Calculated properties

| crystal | symmetry | functional | effective electron mass in the b direction [m₀] | electron m* at 4° relative to the a axis [m₀] |
|---|---|---|---|---|
| NH4V(NH3)O(PO4) | No. 4 | r2SCAN+U+rVV10 | 20 | 39 |